[PET-MAD-S 1.6 (machine-learned potential)] Pt2GaSi (space group P21/m): bulk modulus = 146 GPa
[PBEsol] CuAgHgSiS₄ (space group I-4): bulk modulus = 76 GPa
[PET-OMAD-S (machine-learned potential)] CdMgZnS₃ (space group Pm): bulk modulus = 63 GPa
[PBEsol] Ti₂WC₂ (space group R3m): bulk modulus = 253 GPa
[r2SCAN] Au3SnBiSb (space group Cmcm): bulk modulus = 80 GPa
[MACE-MPA-0 (machine-learned potential)] WRuNi₂ (space group I4/mmm): bulk modulus = 283 GPa
[PBEsol] Sr₃In₄Al₂ (space group C2/m): bulk modulus = 39 GPa
[MACE-MPA-0 (machine-learned potential)] Fe₂CoGe (space group F-43m): bulk modulus = 206 GPa